Calculated properties

orthorhombic Sc-Pt-Ga compound ScPtGa (#62) / DFT (r2SCAN) (remark: not checked against measurements) / Fermi surface area summed over both spins 22.6 Å⁻² / mean Fermi velocity 6.00 ×10⁵ m/s / density of states at the Fermi level 0.437 states/(eV atom)
CoPtO2 (R-3m) / DFT (r2SCAN) (remark: not checked against measurements) / Fermi surface area summed over both spins 13.8 Å⁻² / mean Fermi velocity 10.5 ×10⁵ m/s / density of states at the Fermi level 0.0855 states/(eV atom)
orthorhombic scandium osmium carbide Sc₃OsC₄ (#71) / DFT-PBEsol (remark: not checked against measurements; the lattice has imaginary phonons at 295 K in one or more functionals) / Fermi surface area summed over both spins 18.2 Å⁻² / mean Fermi velocity 4.35 ×10⁵ m/s / density of states at the Fermi level 0.321 states/(eV atom)
monoclinic cobalt monogermanide / r2SCAN + spin-orbit coupling (remark: not checked against measurements) / Fermi surface area summed over both spins 25.3 Å⁻² / mean Fermi velocity 4.77 ×10⁵ m/s / density of states at the Fermi level 0.479 states/(eV atom)
orthorhombic yttrium cobalt silicide YCoSi₂ (#63) / hybrid DFT (HSE06) (remark: not checked against measurements) / Fermi surface area summed over both spins 23.7 Å⁻² / mean Fermi velocity 7.21 ×10⁵ m/s / density of states at the Fermi level 0.334 states/(eV atom)